{"formula": "gas-phase ligand exchange between Nb(CH3O)5 and Al(CH3)3 to form Nb(CH3O)4(CH3) and Al(CH3O)(CH3)2", "xc": "PW6B95-D3(BJ)//ωB97X-D3(BJ)", "remark": "not checked against measurements", "reaction enthalpy at 298 K [kJ/mol]": -7.9}
{"formula": "gas-phase reaction NbHCl4 → NbCl3 + HCl", "xc": "r2SCAN-D4//PBE0-D3(BJ)", "remark": "not checked against measurements", "reaction enthalpy at 298 K [kJ/mol]": 184.0}
{"formula": "gas-phase reaction RhF4 → RhF3 + F", "xc": "RPBE//PBE0-D3(BJ)", "remark": "not checked against measurements", "reaction enthalpy at 298 K [kJ/mol]": 302.8}
{"formula": "gas-phase reaction SiCl3N(CH3)2 → CH3NCH2 + SiHCl3", "xc": "rev-vdW-DF2//PBE0-D3(BJ)", "remark": "not checked against measurements", "reaction enthalpy at 298 K [kJ/mol]": 154.5}